Calculated properties

crystal & space group & case & theory & remark & result \\
\hline
Si & - & interstitial Sn (Sn_i), ground-state configuration along the migration path & HSE06 & the same calculation in r2SCAN missed its lab check & lowest principal value of the elastic dipole (positive if it expands the crystal) (charge +2, Fermi level at the valence band top) 12.9 eV; middle principal value of the elastic dipole (positive if it expands the crystal) (charge +2, Fermi level at the valence band top) 15.1 eV; highest principal value of the elastic dipole (positive if it expands the crystal) (charge +2, Fermi level at the valence band top) 15.5 eV \\
monoclinic HfO2 & P21/c & C on O's site next to a vacancy of O, in its lowest form at each charge & HSE06 & not checked against measurements & lowest principal value of the elastic dipole (positive if it expands the crystal) (charge 0) 3.0 eV; middle principal value of the elastic dipole (positive if it expands the crystal) (charge 0) 4.6 eV; highest principal value of the elastic dipole (positive if it expands the crystal) (charge 0) 8.2 eV \\